PtSSe stacked AbC BaC on a PtSe2 layer, its S side down and Se side up (S-Pt-Se), anion positions in capital letters, lowest plane first, strained to remove the lattice mismatch
functional: r2SCAN+rVV10
remark: not checked against measurements
total energy relative to the AbC AcB stacking: -10.53 meV per unit cell
vdW gap d_vdW (atomic plane to atomic plane): 2.868 Å
potential step (top vacuum minus bottom vacuum): 428.4 mV
rigid-layer shear mode frequency: 18.5 cm^-1
rigid-layer breathing mode frequency: 27.1 cm^-1
sheet density of electrons donated by the lower layer to the upper layer: 10.00 ×10¹² cm⁻²

SnSSe(S-Sn-Se)/SnSe2 in AbC CbA stacking, SnSSe on top and its atoms listed from the bottom, anion positions in capital letters, lowest plane first, strained to remove the lattice mismatch
functional: rev-vdW-DF2
remark: not checked against measurements; sensitive to the choice of valence shells
total energy relative to the AbC AcB stacking: 96.25 meV per unit cell
vdW gap d_vdW (atomic plane to atomic plane): 3.753 Å